First-principles data

C49 TiSi2 (Cmcm), (001) surface, 8.9 Å film by PBEsol -> work function φ 4.54 eV [experiment: TiSi2 (Fddd): work function = 3.95 eV]
IrSn2 (Fm-3m), (110) facet, d_slab = 9.0 Å by PBEsol -> work function φ 4.66 eV
MgYTl (P-62m), (10-10) facet, d_slab = 19.6 Å by LDA -> work function φ 3.15 eV
β-Sn (I41/amd), (110) surface, 6.2 Å film by PBEsol -> work function φ 4.16 eV [experiment: Sn (A5, I41/amd): work function = 4.31 eV (photoelectric)]
MoSn2 (P6222), (0001) facet, d_slab = 7.4 Å by SCAN -> work function φ 4.21 eV
CrP (P63/mmc), (11-20) facet, d_slab = 4.5 Å by PBE (remark: doubtful) -> work function φ 4.45 eV
Si2CGe (R3m), (11-20) surface, 6.6 Å film by PBE -> work function φ 4.49 eV
TiN (P63/mmc), (10-10) facet, d_slab = 7.6 Å by PBEsol -> work function φ 3.28 eV [experiment: TiN (Fm-3m): work function = 3.75 eV]
HfNiSi2 (Pmn21), (100) facet, d_slab = 3.9 Å by PBEsol (remark: doubtful) -> work function φ 4.34 eV
CaZn3Se4 (Amm2), (010) surface, 15.2 Å film by PBE -> work function φ 4.55 eV
Co2ZrSi2 (I4/mmm), (100) facet, d_slab = 5.6 Å by vdW-DF-cx -> work function φ 4.31 eV
beta1-NiZn, (110) facet, d_slab = 3.8 Å by vdW-DF2 -> work function φ 4.24 eV